Computed values

compound & space group & functional & bulk modulus [GPa] \\
\hline
Ru6TiW & P-6m2 & GGA-PBEsol & 306 \\
ZnCd2C3N6 & C2/m & PET-OMat-S (machine-learned potential) & 90 \\